With ωB97M-V/SMD//B3LYP-D4 with no outer waters, we obtain for [VO(H3SiO4)(H2O)4]⁺ dissolved in water (distorted octahedral, doublet, ligand bound by 1 O, protonated at O ×3; ligand, in any protonation state: silicate) a V IAO atomic charge of 1.43 e, a Σq_IAO over the H3SiO4 ligand of -0.49 e, an average net charge per water ligand from IAO population analysis of 0.15 e, an IAO atomic charge of the oxido ligand of -0.52 e, an IAO charge on the most positive H of 0.447 e and an integrated spin density on V of 1.11.